According to r2SCAN meta-GGA, a neutral Bi vacancy (site 2 of 2) in Sc4AsBi3 in Cmmm (32-atom cell) has a mean radial displacement of the defect's first coordination shell (positive outward) of -0.025 angstrom and a largest host-atom relaxation distance of 0.053 angstrom.